DFT results

GGA-PBEsol gives tetragonal ordered GaP₀.₂As₀.₈ (I-4m2, no. 119) a heat of formation of -0.33 eV/atom. DFT-LDA predicts that Sc2AsPSe8 (C2) has a heat of formation of -0.59 eV/atom. DFT-LDA predicts that cubic palladium(IV) oxide (Pa-3, no. 205) (remark: doubtful: it includes the strain energy of another functional's geometry) has a heat of formation of -0.21 eV/atom. PET-OMat-S (machine-learned potential) gives tetragonal ordered Mg₀.₂Cd₀.₈S₀.₆Te₀.₄ (I-4m2, no. 119) a heat of formation of -0.63 eV/atom. DFT-LDA gives trigonal ordered Ba₀.₅Sr₀.₅AgGa (P-3m1, no. 164) a heat of formation of -0.37 eV/atom. HSE gives Y2PtPdP2 (P-6m2) (remark: doubtful: it includes the strain energy of another functional's geometry) a heat of formation of -1.52 eV/atom. GGA-PBEsol gives monoclinic aluminum zinc phosphide (Al₃ZnP₂) (C2/m, no. 12) a heat of formation of 0.09 eV/atom. rSCAN gives cubic lithium gold chloride (Li₂AuCl) (Fm-3m, no. 225) a heat of formation of -0.86 eV/atom. rev-vdW-DF2 predicts that tetragonal ordered Mg₀.₂₅Hg₀.₇₅O (I4/mmm, no. 139) (remark: doubtful: it includes the strain energy of another functional's geometry) has a heat of formation of -0.89 eV/atom. r²SCAN gives monoclinic calcium molybdenum oxide (CaMo₂O₅) (P2₁/m, no. 11) a heat of formation of -2.19 eV/atom. GGA-PBEsol predicts that monoclinic Sr₂GeS₄ (P2₁/m, no. 11) has a heat of formation of -1.46 eV/atom. MACE-MPA-0 (machine-learned potential) gives tetragonal TaCs₂OBrCl₄ (I4mm, no. 107) a heat of formation of -1.97 eV/atom. r²SCAN predicts that InAlPSb (P2221) has a heat of formation of -0.34 eV/atom. revTPSS predicts that tetragonal intermetallic Hf₄PdGa (I422, no. 97) has a heat of formation of -0.44 eV/atom. PET-OMAD-S (machine-learned potential) gives CuGaSeTe (I212121) a heat of formation of -0.32 eV/atom. vdW-DF-cx gives trigonal Pb₂SiC (P3m1, no. 156) (remark: doubtful: it includes the strain energy of another functional's geometry) a heat of formation of 0.63 eV/atom. mBEEF gives orthorhombic AlIn₂BSb₄ (Amm2, no. 38) a heat of formation of 0.08 eV/atom. TM gives orthorhombic intermetallic ZrIrCu (Cmcm, no. 63) a heat of formation of -0.54 eV/atom. GGA-PBEsol gives tetragonal francium copper chloride (Fr₂CuCl₅) (P4/mmm, no. 123) a heat of formation of -1.23 eV/atom. DFT-LDA predicts that orthorhombic barium calcium cadmium telluride (BaCaCdTe₃) (Cmcm, no. 63) (remark: doubtful: it includes the strain energy of another functional's geometry) has a heat of formation of -1.26 eV/atom. rVV10 gives cubic intermetallic LiScNiPb (F-43m, no. 216) a heat of formation of -0.37 eV/atom. HSE06+D3(BJ) predicts that PtCl2Br2 (P2/m) (remark: doubtful) has a heat of formation of -0.51 eV/atom. MACE-MPA-0 (machine-learned potential) predicts that monoclinic tin niobium oxide (Sn₂Nb₂O₇) (C2/m, no. 12) has a heat of formation of -2.21 eV/atom. rMS-RPBEl gives tetragonal intermetallic TiRhAl₆ (P4/mmm, no. 123) a heat of formation of -0.44 eV/atom.